First-principles data

| compound | space group | system | expt. | theory | remark | net magnetization [μ_B/atom] |
|---|---|---|---|---|---|---|
| Mn₂Ni₄TlGa | R-3m, No. 166 | - | - | PBEsol | - | 1.01 |
| Rb7VPAs3 | Pmn21 | - | - | PBE | - | 0.00 |
| FeRhGe | P-62m, No. 189 | - | - | BLYP | - | 0.92 |
| CdNiCl₄ | C2/m, No. 12 | uniaxially strained by -2.4% along [010] | - | LDA+U | - | 0.33 |
| Fe₃SnGe | R3m, No. 160 | - | - | r2SCAN | - | 1.41 |
| Ag₂CrNiO₄ | C2/c, No. 15 | - | - | r2SCAN | - | 0.50 |
| RbCdFeF₆ | Imma, No. 74 | - | - | r2SCAN | - | 0.00 |
| Ba3BVO7 | P63mc | - | - | r2SCAN | - | 0.00 |
| CrPSe₄ | - | 2D sheet, biaxial strain ε_∥ = +1.5% | - | HSE06 | - | 0.50 |
| BaCaMnF₆ | Aea2, No. 41 | - | - | r2SCAN | - | 0.00 |
| α-Co₂Si | - | - | - | PBE | - | 0.23 |
| Mn₃TeO₆ | R-3, No. 148 | uniaxially strained by +0.5% along [11-20] | - | PBEsol | - | 1.50 |
| KPrH₂ | P-3m1, No. 164 | at 1.5 gigapascals | - | PBEsol | - | 0.64 |
| Ag2CoMnF7 | Imma | - | - | r2SCAN | - | 0.64 |
| Pb₂RuSnO₆ | P4/mmm, No. 123 | - | - | PBEsol | - | 0.13 |
| Co3Pd | Imm2 | spins ferromagnetic | - | TPSS | - | 1.38 |
| IrCo₂Ni | P3m1, No. 156 | - | - | r2SCAN | - | 1.27 |
| Hf₂TiVO₈ | Cm, No. 8 | uniaxially strained by -2.25% along [001] | - | r2SCAN | - | 0.08 |
| Co₂NiCu | Pmm2, No. 25 | - | - | r2SCAN | - | 1.06 |
| MnFe2 | Cmmm | +1.5% biaxial strain in the (001) plane | - | MS2 | - | 1.72 |
| V₃Te₄ | C2/m, No. 12 | - | - | PBEsol | - | 0.29 |
| CoAl | R-3m, No. 166 | FM ordering | - | PBEsol | - | 0.35 |
| MnCoNi₂ | F-43m, No. 216 | - | - | r2SCAN | - | 1.68 |
| Cr₇Ag₆O₁₄ | R-3, No. 148 | - | - | PBE+U | - | 0.74 |
| Ni₃Fe | R-3m, No. 166 | - | Ni3Fe (Cu3Au type, Pm-3m): saturation moment per atom = 1.2 μB (0 K, ordered state) | revTPSS | - | 1.13 |
| CrHf₄NbN₆ | P-3m1, No. 164 | - | - | r²SCAN+rVV10 | - | 0.16 |
| La₂TiNiO₆ | P4/mmm, No. 123 | - | - | r2SCAN | doubtful | 0.19 |
| MnTe | Fm-3m, No. 225 | - | - | WC+SOC | not the ground state | 2.10 |
| ordered FeS₀.₅Se₀.₅ | P2₁/m, No. 11 | - | - | LDA | - | 0.01 |
| ScVNb₂O₈ | C222, No. 21 | with the lattice vectors of ScAlNb₂O₈ | - | MS2 | - | 0.16 |
| CsVAs₂Te₇ | C2, No. 5 | - | - | PBE | - | 0.17 |
| Na₆CoO₄ | P4₂/nmc, No. 137 | - | - | r2SCAN | - | 0.27 |